Computed values

| formula | space group | method | result | measured |
|---|---|---|---|---|
| CdI2-type VCl2 | - | BEEF-vdW | computed lowest direct bandgap 1.62 eV | - |
| delta-Y2S3 | P21/m | optB86b-vdW | formation enthalpy -2.22 eV per atom | formation enthalpy = -1180 kJ/mol (298 K) |